DFT results

Cd at the Ga position complexed with As at the N position in hexagonal GaN (charge 0, spin 1/2, about Cs symmetry, nucleus: Ga with 4 N at 1.93 to 1.95 Å, 4.93 Å from the atom with the most spin, mean of 2 alike) was studied in HSE06, where its quadrupole coupling eQVzz/h of ⁶⁹Ga equals -5.83 MHz, its field-gradient asymmetry η equals 0.31, its net spin on the atom (in its Voronoi cell) equals 0.004 electrons, its net s spin on the atom (in its PAW sphere) equals 0.001 electrons, its net p spin on the atom (in its PAW sphere) equals 0.003 electrons and its net d spin on the atom (in its PAW sphere) equals 0.001 electrons.
Within r²SCAN on HSE06 geometries, Ta at the Ga position in beta-Ga₂O₃ (charge +1, spin 1/2, on the Ga site with 6 O at a mean 2.00 Å, about Cs symmetry, nucleus: Ga with 4 O at 1.83 to 1.85 Å, 3.34 Å from the atom with the most spin, mean of 2 alike) (remark: sensitive to the k-mesh) is found to have a quadrupole coupling eQVzz/h of ⁶⁹Ga of 16.4 MHz and a net spin on the atom (in its Voronoi cell) of 0.004 electrons.